First-principles data

compound & system & theory & remark & result \\
\hline
gaseous NbOCl3 & N₂ bath gas at 100 Pa, reactant at 10 Pa & unimolecular rate theory on PBE0-D3(BJ) & the same calculation in ωB97M-V missed its lab check on main-group rates & log10 of the upper-bound overall first-order rate of one-step unimolecular decomposition in s⁻¹ at 100 °C -43.5; log10 of the upper-bound overall first-order rate of one-step unimolecular decomposition in s⁻¹ at 200 °C -31.0; log10 of the upper-bound overall first-order rate of one-step unimolecular decomposition in s⁻¹ at 300 °C -23.0; log10 of the upper-bound overall first-order rate of one-step unimolecular decomposition in s⁻¹ at 400 °C -17.5 \\
one silicon atom replacing aluminum in the uppermost plane of the aluminum-terminated (001) face of theta-CuAl₂ & - & rev-vdW-DF2 & this method missed its lab check on pure metals & Si_Al defect formation energy with chemical potentials from solid Si and solid Al 0.28 eV; energy of segregation from the corresponding site 4.7 Å deep to this site (negative if favorable) -0.23 eV \\
methyl-terminated amorphous SiO₂ with residual OH (2.8 Si-CH₃ and 1.4 OH per nm²), a model of SiOCH & reaction OH* + aniline → NHPh* + H2O, in-plane cell area 1.45 nm² & r²SCAN+rVV10 & one patch of a glass that a learned potential made; the slab may have a lower form & H–O separation at the saddle point for the bond that forms 1.21 Å; Si–N separation at the saddle point for the bond that forms 1.84 Å; N–H separation at the saddle point for the bond that breaks 1.30 Å; Si–O separation at the saddle point for the bond that breaks 1.95 Å; lower bound on the imaginary frequency of the transition state 1103 cm^-1 \\
In_Ga defect in a free-standing GaS monolayer & - & hybrid DFT (HSE06) & such values missed their lab check & transition level ε(0/-1) measured from the VBM 3.55 eV; transition level ε(0/-1) measured down from the CBM -0.31 eV; vacuum-referenced (0/-1) charge transition level -3.22 eV \\
the second intermediate in the aqueous cleavage of the Si-Si bond of Si(SiH3)F2-SiH3 (a cluster model of silicon) by water & 3 further explicit waters, in pure water, associative path; at this point: with the bond broken and a new group on the center & ωB97M-V/SMD//B3LYP-D4 & - & IAO charge on the central Si atom 1.62 e; net atomic charge of the leaving Si from IAO population analysis -0.23 e; Si-O WBO (newly formed bond) 0.80 \\
gas-phase dissociative electron attachment e⁻ + Hf(SiMe3)(OMe)3 → Hf(SiMe3)(OMe)2⁻ + OCH3 & - & B2GP-PLYP-D3(BJ)//ωB97X-D3(BJ) & not checked against measurements & thermodynamic energy threshold E_thr at 0 K 5.13 eV \\
amorphous Ga-Zn oxide (Ga:Zn = 2:1) & Ga atom (neighbours O at 1.80, 1.82 and 1.86 Å; nearest metal Zn at 2.97 Å; 1.78 Å from the defect) at an O vacancy (charge +1; the missing O was bonded to 2 Ga and 1 Zn; nearest metals Ga at 1.7 Å, Ga at 1.8 Å, Zn at 2.2 Å, Zn at 3.0 Å and Ga at 3.0 Å) & DFT (r2SCAN) & a learned potential made the glass; this form is never the stable one in HSE06 & spin-up minus spin-down s-electron count in the atomic PAW sphere 0.022 electrons; p component of the local spin magnetization in the PAW sphere 0.032 electrons; d contribution to the atomic spin moment inside the PAW sphere 0.013 electrons \\
bond scission in MoO(OH)* yielding MoO₂* + H* on hexagonal MoSi₂(10-11) terminated by Si atoms & - & RPBE//rev-vdW-DF2 & this method puts whole depositions too far uphill & reaction energy with each species adsorbed separately -0.32 eV \\
intermediate in the aqueous cleavage of the Si-Si bond of Si(OH)3-SiH3 (a cluster model of silicon) by HF & 6 further explicit waters, etchant at 1 mol/L, associative path; at this point: adduct & ωB97M-V/SMD//B3LYP-D4 & - & Si-Si WBO (bond to leaving group) 0.87; IAO charge on the central Si atom 1.56 e; net atomic charge of the leaving Si from IAO population analysis 0.26 e; Si-F WBO (newly formed bond) 0.43 \\
gaseous Ga(OH2) & name: aquagallium & B2GP-PLYP-D3(BJ)//ωB97X-D3(BJ) & not checked against measurements & vertical ionization potential 5.17 eV; adiabatic ionisation energy 5.08 eV; adiabatic electron affinity for forming the anion as weakly bound fragments 0.37 eV; vertical electron detachment energy of the weakly bound anionic fragment complex 0.54 eV \\
amorphous ternary oxide containing indium and zinc in a mole ratio of 1 to 3 & O atom (neighbours Zn at 1.98 Å (which has 4 O), In at 2.06 Å (5 O), Zn at 2.07 Å (4 O), In at 2.17 Å (5 O); 3.47 Å from the defect) at an O vacancy (charge +2; the missing O was bonded to 1 In and 3 Zn; nearest metals Zn at 1.7 Å, In at 2.0 Å, Zn at 2.6 Å, Zn at 3.1 Å and Zn at 3.2 Å) & LAK on r²SCAN geometries & such values missed their lab check; a learned potential made the glass & ¹⁷O quadrupolar coupling constant C_Q -2.24 MHz; quadrupolar asymmetry 0.75 \\
Ge & interstitial carbon (Cᵢ), defect charge 0, lattice constants taken from experiment & DFT (r2SCAN) & such values missed their lab check; the ground state's spin is unsure; one k-point can split like atoms by about 0.3 eV & initial-state ΔEB(Ge 2p), defective minus perfect crystal, for a single atom 3.7 Å from the defect centre (lower signed value of 2 site types there) -0.06 eV; initial-state Ge 2p core-level shift (CLS, binding-energy scale) from pristine bulk for one atom in the shell 3.7 Å from the defect center, higher in value of the shell's 2 site classes 0.09 eV; initial-state Ge 2p core-level shift (CLS) in binding energy vs. pristine bulk, mean over 2 atoms 3.9 Å from the defect centre 0.17 eV; initial-state Ge 2p BE shift vs. pristine bulk (one atom, 4.0 Å from defect center) -0.08 eV; initial-state Ge 2p BE shift vs. pristine bulk (one atom, 4.1 Å from defect center) 0.02 eV \\
HCl adsorbed on Ni(111) & - & rev-vdW-DF2 & this method missed its lab check on binding energies & adsorption free energy in the harmonic approximation at 200 °C and 10 Pa 0.68 eV; adsorption free energy in the harmonic approximation at 300 °C and 10 Pa 0.86 eV; adsorption free energy in the harmonic approximation at 400 °C and 10 Pa 1.03 eV \\
clean GaAs(001) with the c(4×4)β reconstruction & reaction Ga(C2H5)3(g) → Ga(C2H5)2* + C2H5* (dissociative adsorption) at the two atoms of one dimer (bare As and bare As), mid-block dimer, 1.28 nm² periodic cell & r²SCAN+rVV10 & not checked against measurements & ΔE_ads before reaction (negative if bound) -0.82 eV; reaction energy with the separated reactants as the zero of energy, to the product -1.56 eV \\
beta-Ga₂O₃ & substitutional osmium on the gallium site (Os_Ga), most stable geometry for each charge state & hybrid DFT (HSE06) & the supercell may bias an open shell's anisotropy; not checked against measurements & dE_f/dε for biaxial strain in the (001) plane, tension positive, q = 0 -89 meV/%; strain derivative of the defect formation energy under uniaxial tension along [100], charge state 0 -10 meV/% \\
SiH₃(NiPr₂) adsorbed on Si(100)-(2×1) with one NH₂ and one H per dimer, all NH₂ on the same side of the row & intact molecule, surface coverage 0.85 nm^-2 & RPBE-D3//r²SCAN+rVV10 & not checked against measurements & adsorbate binding energy Eb (more negative = stronger binding) -0.46 eV \\